Simulation summary

An In atom (with a share of the trapped electrons; neighbours O at 2.16, 2.19 and 2.23 Å; nearest metal Zn at 2.62 Å; 1.71 Å from the defect) at an O vacancy holding one H (charge -1; as H on metal; the missing O was bonded to 1 In, 1 Ga and 1 Zn; nearest metals In at 1.7 Å, Zn at 1.8 Å, Ga at 2.3 Å, In at 3.7 Å and In at 4.2 Å) in amorphous InGaZnO4 of low density (4.75 g/cm³) was studied in r2SCAN (remark: a learned potential made the glass; metals trap two of the electrons, and in HSE06 such forms are almost never as stable as charge +1), where its defect-induced increase in the s-electron population of the atom's sphere equals 0.20.

Within CCSD(T)//ωB97X-D3(BJ), the gas-phase DI process e⁻ + TiCl(OH)3 → 2e⁻ + TiCl(OH)2⁺ + OH (remark: not checked against measurements; some of this molecule's thresholds have a large triples correction) is found to have a thermodynamic threshold energy at 0 K of 12.47 eV.